Calculated properties

formula & symmetry & functional & remark & highest optical phonon frequency at Γ [cm-1] \\
\hline
ZrFe2SrO6 & P4/mmm, No. 123 & MACE-MPA-0 (machine-learned potential) & without LO-TO splitting & 656 \\
Sb2FeAlO6 & C2/m, No. 12 & SevenNet-0 (machine-learned potential) & without LO-TO splitting & 748 \\
ordered Ta1.5Nb0.5O5 & Amm2, No. 38 & PET-MAD-S 1.6 (machine-learned potential) & without LO-TO splitting & 999 \\
TaTiSi2 & P-6m2, No. 187 & GGA-PBEsol & without LO-TO splitting & 416 \\